Compound, Symmetry, Case, Functional, Result
FHfN, #216, -, PBEsol, "ν (Hill average) 0.322; speed of sound (longitudinal, polycrystalline) 5.765 km/s; transverse acoustic velocity v_T in polycrystalline form 2.953 km/s; Θ_D (elastic) 440.2 K"
PtSSe, #12, -2.4% isotropic strain within the (001) plane, PBE+D3(BJ), volume 17.7 Å³/atom